Ir2Pt [P-3m1], (0001) surface, 13.4 Å film by OFR2 -> electronic density of states near the Fermi level (within about 0.2 eV) 1.439 states/eV per atom
ordered Mg0.5Cd0.5S0.5Se0.5 [Cm] by r2SCAN -> electron band mass 0.20 m_0
SrCa2Mg9 [R-3m] by r2SCAN -> cell length a 6.252 angstrom, lattice parameter c 29.83 angstrom
SnGe2SiO8 [P2/m], Ga substituting for Ge, 1 in 8 by r2SCAN -> theoretical max. energy gap near E_F 2.744 eV, theoretical E_gap (HOMO-LUMO) 0.000 eV
diphosphorus trisulfide (P2S3) [Pmn2_1], arsenic substituting for phosphorus, 1/16 substitution by r²SCAN+D3(BJ) (remark: doubtful: the cell isn't fully relaxed) -> substitution energy 0.05 eV
CrHf2N3 [Immm], (010) slab, t_film = 8.9 Å by r2SCAN -> E_surf 1.31 J m⁻²
Mg2ZnTe3 [Cc], (010) surface, 13.4 Å film by LDA (remark: doubtful: it includes the strain energy of another functional's geometry) -> E_surf 0.45 J m⁻²
Ga2Co3Mn [Cmmm], neutral cobalt-site vacancy (14-fold site), supercell size: 24 atoms, reference: pure elements by r2SCAN -> E_form 0.59 eV
V2Ti2ZrN5 [I4/mmm] by r²SCAN+SOC (remark: doubtful: it includes the strain energy of another functional's geometry) -> heat of formation -1.57 eV per atom
Zn3Cd3S2Se4 [P3m1] by HSE06 -> theoretical max. energy gap near E_F 1.777 eV, theoretical E_gap (HOMO-LUMO) 1.777 eV
Ag2Au [Immm], (100) slab, t_film = 10.0 Å by EAM (force field) -> E_surf 1.14 J m⁻²
NbOBr3 [P-421m], neutral Br vacancy (1-fold site), 40-atom cell, from the pure elements by LDA (remark: doubtful: it includes the strain energy of another functional's geometry) -> E_form 2.18 eV
Sc4AuZnGa2 [R-3m], Li substituting for Zn, 1 in 4 by r2SCAN -> cell length a 4.747 angstrom, lattice parameter c 23.30 angstrom, average distance from the dopant site to its 8 nearest neighbors 2.951 angstrom, volumetric strain based on volume per atom 0.385 %
Eu2PI [R-3m], (11-20) slab, t_film = 8.5 Å by PBEsol -> net spin moment 3.50 Bohr magnetons per atom
Ca3Ag2Ge4 [C2/m], (010) surface, 4.4 Å film by LDA -> WF 3.73 eV
Pd4Si [P4/nbm], (100) surface, 11.0 Å film by PBEsol -> electronic density of states near the Fermi level (within about 0.2 eV) 0.435 states/eV per atom